{"compound": "iridium cobalt silicide (IrCo2Si6)", "space_group": "P-3m1", "method": "LDA", "DOS near E_F (about ±0.2 eV) [states/eV per atom]": 0.342}
{"compound": "copper monoselenide", "space_group": "Fm-3m", "method": "PBE", "DOS near E_F (about ±0.2 eV) [states/eV per atom]": 0.493, "mean magnitude of the group velocity on the Fermi surface [10⁵ m/s]": 8.532, "Hill shear modulus [GPa]": 34.34, "E_Hill [GPa]": 91.10, "C11 [GPa]": 163.1, "C12 [GPa]": 49.77}
{"compound": "hafnium chromium nitride (Hf2CrN3)", "space_group": "P-3m1", "method": "PBE", "remark": "not the ground state", "DOS near E_F (about ±0.2 eV) [states/eV per atom]": 0.323, "spin polarization near the Fermi level [%]": -10.84, "largest local magnetic moment (spin contribution) [μ_B]": 2.013, "unscreened plasma energy averaged over polarisation directions [eV]": 5.232, "ω_p (basal plane) [eV]": 5.361, "bare c-axis plasma frequency ω_p,c [eV]": 4.964}
{"compound": "PbGe7", "space_group": "Pmm2", "system": "+4.5% shear strain between [100] and [010]", "method": "r2SCAN", "DOS near E_F (about ±0.2 eV) [states/eV per atom]": 0.042, "total energy per atom referenced to zero strain [meV atom⁻¹]": 4.896, "shear component of the stress tensor [GPa]": 1.402}
{"compound": "NbWMoSi6", "space_group": "Fmm2", "method": "rev-vdW-DF2", "DOS near E_F (about ±0.2 eV) [states/eV per atom]": 0.293}
{"compound": "ZrCu", "space_group": "Pm-3m", "method": "PBEsol", "remark": "doubtful", "DOS near E_F (about ±0.2 eV) [states/eV per atom]": 1.363, "largest local magnetic moment (spin contribution) [μ_B]": 0.000}
{"compound": "CuSb2Au", "space_group": "Cmmm", "method": "LDA (VWN)", "DOS near E_F (about ±0.2 eV) [states/eV per atom]": 0.396}
{"compound": "iridium platinum nickel silicide (IrPtNi2Si4)", "space_group": "Pm", "method": "PBE", "DOS near E_F (about ±0.2 eV) [states/eV per atom]": 0.280}
{"compound": "Li2AuBi", "space_group": "F-43m", "system": "at 5 GPa", "method": "PBEsol", "DOS near E_F (about ±0.2 eV) [states/eV per atom]": 0.111}
{"compound": "Co2NiIn intermetallic", "space_group": "I4/mmm", "method": "PBEsol", "DOS near E_F (about ±0.2 eV) [states/eV per atom]": 1.316, "mean magnitude of the group velocity on the Fermi surface [10⁵ m/s]": 2.186, "spin polarization near the Fermi level [%]": -73.38, "largest local magnetic moment (spin contribution) [μ_B]": 1.335}
{"compound": "Co3Cu4Pt intermetallic", "space_group": "P3m1", "method": "PW91", "DOS near E_F (about ±0.2 eV) [states/eV per atom]": 0.606, "spin polarization near the Fermi level [%]": -45.54, "largest local magnetic moment (spin contribution) [μ_B]": 1.680}
{"compound": "Hf2NP", "space_group": "R-3m", "system": "lattice parameters set to Ti2NP values", "method": "rev-vdW-DF2", "DOS near E_F (about ±0.2 eV) [states/eV per atom]": 0.208, "mean magnitude of the group velocity on the Fermi surface [10⁵ m/s]": 5.018}